Calculated properties

r2SCAN meta-GGA gives Nb3C (space group C2/m) (no spin) a ρ of 7.96 g/cc, an atomisation energy per atom of 7.13 eV/atom and an electronic DOS g(EF) of 0.553 per eV per atom.
r2SCAN meta-GGA gives PtGaAlO5 (space group P-1) a ρ of 7.74 g/cc, a decomposition energy ΔEd (compound minus competing phases) of 24 meV per atom and an atomisation energy per atom of 5.19 eV/atom.
r2SCAN meta-GGA predicts that La6Gd2O11 (space group P-3m1) has a ρ of 6.72 g/cc, a decomposition energy ΔEd (compound minus competing phases) of 25 meV per atom and an atomisation energy per atom of 6.85 eV/atom.
r2SCAN meta-GGA gives Ga2TaO3 (space group P2) a ρ of 7.38 g/cc, a decomposition energy ΔEd (compound minus competing phases) of 56 meV per atom, an atomisation energy per atom of 5.73 eV/atom and an electronic DOS g(EF) of 0.08 per eV per atom.
r2SCAN meta-GGA gives KNiO2 (space group I-42d) a ρ of 3.66 g/cc and an atomisation energy per atom of 4.07 eV/atom.
r²SCAN+U gives CaFeVO5 (space group C2/c) a ρ of 3.82 g/cc and a decomposition energy ΔEd (compound minus competing phases) of 33 meV per atom.
r²SCAN+rVV10 predicts that Cu2HgBeO5 (space group P-4m2) has a ρ of 6.82 g/cc, a decomposition energy ΔEd (compound minus competing phases) of 196 meV per atom and an atomisation energy per atom of 3.97 eV/atom.
r2SCAN meta-GGA gives Cu5Si3 (space group I4/mcm) a ρ of 6.49 g/cc, a decomposition energy ΔEd (compound minus competing phases) of 252 meV per atom, an atomisation energy per atom of 4.00 eV/atom and an electronic DOS g(EF) of 0.29 per eV per atom.
r²SCAN+rVV10 predicts that Sn2SbO6 (space group P21/c) has a ρ of 6.85 g/cc, a decomposition energy ΔEd (compound minus competing phases) of 14 meV per atom and an atomisation energy per atom of 4.79 eV/atom.
r2SCAN meta-GGA predicts that Ba2ScCrN4 (space group Pca21) has a ρ of 5.22 g/cc, a decomposition energy ΔEd (compound minus competing phases) of 242 meV per atom, an atomisation energy per atom of 4.93 eV/atom and an electronic DOS g(EF) of 0.26 per eV per atom.
r²SCAN+rVV10 gives HgAs2O6 (space group P-31m) a ρ of 7.25 g/cc, a decomposition energy ΔEd (compound minus competing phases) of -71 meV per atom and an atomisation energy per atom of 3.87 eV/atom.
GGA-PBEsol gives CrBe4H4 (space group I4/mmm) a ρ of 2.29 g/cc, a decomposition energy ΔEd (compound minus competing phases) of 231 meV per atom and an electronic DOS g(EF) of 0.03 per eV per atom.
r2SCAN meta-GGA predicts that MgSnP2 (space group I-42d) has a ρ of 3.41 g/cc, a decomposition energy ΔEd (compound minus competing phases) of -9 meV per atom and an atomisation energy per atom of 3.35 eV/atom.
r2SCAN meta-GGA gives Ti3RuGa2Ge3 (space group I4mm) a ρ of 7.22 g/cc, a decomposition energy ΔEd (compound minus competing phases) of 322 meV per atom, an atomisation energy per atom of 4.45 eV/atom and an electronic DOS g(EF) of 0.67 per eV per atom.
r2SCAN meta-GGA predicts that CaPd6TiSe2S6 (space group R-3) has a ρ of 6.07 g/cc, a decomposition energy ΔEd (compound minus competing phases) of 92 meV per atom, an atomisation energy per atom of 4.16 eV/atom and an electronic DOS g(EF) of 0.31 per eV per atom.
r²SCAN+rVV10 gives MgTe (space group F-43m) a ρ of 3.78 g/cc, a decomposition energy ΔEd (compound minus competing phases) of -492 meV per atom and an atomisation energy per atom of 3.19 eV/atom. Experiment gives MgTe (phase not stated) a cohesive energy of 2.86 eV per atom (heats of formation). Experiment gives MgTe (wurtzite, P63mc) a density of 3.85 g/cm³.
r2SCAN meta-GGA predicts that Co3WN5 (space group P-1) has a ρ of 6.18 g/cc, a decomposition energy ΔEd (compound minus competing phases) of 172 meV per atom, an atomisation energy per atom of 5.11 eV/atom and an electronic DOS g(EF) of 0.41 per eV per atom.
r2SCAN meta-GGA predicts that SrPtAs2O5 (space group C2/c) has a ρ of 6.02 g/cc, a decomposition energy ΔEd (compound minus competing phases) of 3 meV per atom and an atomisation energy per atom of 4.80 eV/atom.
r²SCAN+U gives Zn2FeScO5 (space group Pnma) a ρ of 4.96 g/cc and a decomposition energy ΔEd (compound minus competing phases) of 13 meV per atom.
r2SCAN meta-GGA gives AgTiVO5 (space group P21/m) (non-spin-polarized) a ρ of 4.70 g/cc and an atomisation energy per atom of 5.66 eV/atom.
r2SCAN meta-GGA predicts that L12 Ni3Cu has a ρ of 9.30 g/cc, a decomposition energy ΔEd (compound minus competing phases) of 54 meV per atom, an atomisation energy per atom of 4.41 eV/atom and an electronic DOS g(EF) of 0.83 per eV per atom.
r2SCAN meta-GGA predicts that La3Ni2B2N3 (space group I4/mmm) has a ρ of 7.06 g/cc, a decomposition energy ΔEd (compound minus competing phases) of 14 meV per atom, an atomisation energy per atom of 5.93 eV/atom and an electronic DOS g(EF) of 0.35 per eV per atom. When it is measured, the density is 6.942 g/cm³ (tetragonal, calculated from X-ray cell).
r²SCAN+U predicts that Cu8Cr4Ge7O24 (space group P2/m) has a ρ of 5.97 g/cc and a decomposition energy ΔEd (compound minus competing phases) of 72 meV per atom.
r2SCAN meta-GGA predicts that Li3Y2Fe5Te10 (space group C2/m) has a ρ of 5.82 g/cc, an atomisation energy per atom of 3.58 eV/atom and an electronic DOS g(EF) of 0.448 per eV per atom.
r2SCAN meta-GGA gives LaNi2P4 (space group I4/mmm) a ρ of 5.42 g/cc, a decomposition energy ΔEd (compound minus competing phases) of 45 meV per atom, an atomisation energy per atom of 4.65 eV/atom and an electronic DOS g(EF) of 0.24 per eV per atom.
r2SCAN meta-GGA gives NbGa3B2 (space group Pm) a ρ of 6.54 g/cc, a decomposition energy ΔEd (compound minus competing phases) of 74 meV per atom, an atomisation energy per atom of 4.86 eV/atom and an electronic DOS g(EF) of 0.31 per eV per atom.
r2SCAN meta-GGA gives Ga7B3 (space group P-3m1) a ρ of 5.85 g/cc, a decomposition energy ΔEd (compound minus competing phases) of 229 meV per atom, an atomisation energy per atom of 3.62 eV/atom and an electronic DOS g(EF) of 0.27 per eV per atom.
r2SCAN meta-GGA gives P2Se5 (space group P-1) (no spin) a ρ of 3.56 g/cc and an atomisation energy per atom of 2.80 eV/atom.
r2SCAN meta-GGA gives CdNiO2 (space group R-3m) a ρ of 7.71 g/cc, a decomposition energy ΔEd (compound minus competing phases) of 75 meV per atom and an atomisation energy per atom of 3.99 eV/atom.
r2SCAN meta-GGA gives ZnGa2SiO6 (space group P4/nmm) a ρ of 4.25 g/cc, a decomposition energy ΔEd (compound minus competing phases) of 224 meV per atom and an atomisation energy per atom of 4.98 eV/atom.
r2SCAN meta-GGA predicts that TiTaN (space group P3m1) has a ρ of 10.52 g/cc, a decomposition energy ΔEd (compound minus competing phases) of 42 meV per atom, an atomisation energy per atom of 7.08 eV/atom and an electronic DOS g(EF) of 0.26 per eV per atom.
r²SCAN+rVV10 predicts that aluminum phosphate (space group I4/m) has a ρ of 1.77 g/cc, a decomposition energy ΔEd (compound minus competing phases) of 44 meV per atom and an atomisation energy per atom of 5.96 eV/atom. As measured, AlPO4 (berlinite, P3121) has a density of 2.64 g/cm³ (natural crystal).